First-principles data

Calculations on the (001) surface of B2AsP (space group I-42d) (ending in half a plane of B over AsP, from the bulk band edges) with HSE06 yield a conduction band minimum below the vacuum level of 3.40 eV.
Calculations on the (112) surface of YVO4 (space group Cmcm) (ending in O over O, from the bulk band edges) with r2SCAN yield a conduction band minimum below the vacuum level of 4.19 eV.
With r²SCAN+rVV10, we obtain for the (0001) surface of YRbTe2 (space group P63/mmc) (top layer a half layer of Rb, then Te, from the bulk band edges) (remark: The ionisation energy lies outside the usual range, so it may be wrong) a conduction band minimum below the vacuum level of 0.10 eV.
With HSE06, we obtain for the (10-1) surface of NaH2AsO4·H2O (space group P21/m) (top layer O, then H and H, from the bulk band edges) a conduction band minimum below the vacuum level of 2.89 eV.
Calculations on the (0001) surface of BaCe(CO3)2F (space group R-3m) (ending in half a plane of Ba over F, from the bulk band edges) with r²SCAN+U yield a conduction band minimum below the vacuum level of 0.40 eV.
With HSE06, we obtain for the (100) surface of SnGeF6 (space group Fm-3m) (top layer F, then SnGeF4, from the bulk band edges) a conduction band minimum below the vacuum level of 3.61 eV.
With r2SCAN, we obtain for the (100) surface of CdMgS2 (space group P-4m2) (top layer MgS, then CdS, from the bulk band edges) a conduction band minimum below the vacuum level of 3.71 eV.
With r2SCAN, we obtain for the (11-1) surface of RbSmC2O6 (space group C2/c) (top layer SmCO3, then O, from the bulk band edges) (remark: 4f levels left out) a conduction band minimum below the vacuum level of 1.19 eV.
With HSE06, we obtain for the (01-12) surface of YInB2O6 (space group R-3) (top layer a half layer of O, then a half layer of B2O2, a half layer of O and YIn, from the bulk band edges) a conduction band minimum below the vacuum level of 2.94 eV.
With r2SCAN, we obtain for the (10-11) surface of Sn3Co2Te3 (space group R-3) (top layer a half layer of Sn2Te2, then SnTe2, from the bulk band edges) a conduction band minimum below the vacuum level of 4.17 eV.
With r2SCAN, we obtain for the (10-1) surface of Bi2Pd(SeO3)4 (space group P21/c) (ending in half a plane of Se2O4 over O, Bi, O, SeO, PdO2, SeO, O, Bi, O, Se2O4 and O, from the bulk band edges) a conduction band minimum below the vacuum level of 3.81 eV.
With HSE06, we obtain for the (221) surface of CaSr3O4 (space group Cmmm) (top layer Sr2O2, then SrCaO2, from the bulk band edges) a conduction band minimum below the vacuum level of -0.25 eV.
With r2SCAN, we obtain for the (01-12) surface of ScInF6 (space group R-3) (ending in half a plane of F over 2 F and ScIn, from the bulk band edges) a conduction band minimum below the vacuum level of 4.18 eV.
With r²SCAN+rVV10, we obtain for the (100) surface of SiTe2 (space group Ibam) (ending in Te over Si, from the bulk band edges) a conduction band minimum below the vacuum level of 4.79 eV.
Calculations on the (110) surface of GaCd2AgS4 (space group I-42m) (top layer AgGaS2, then S, from the bulk band edges) with HSE06 yield a conduction band minimum below the vacuum level of 4.48 eV.
Calculations on the (001) surface of AgAl5Se8 (space group P-42m) (ending in half a plane of Ag over 2 Se, from the bulk band edges) with HSE06 yield a conduction band minimum below the vacuum level of 3.39 eV.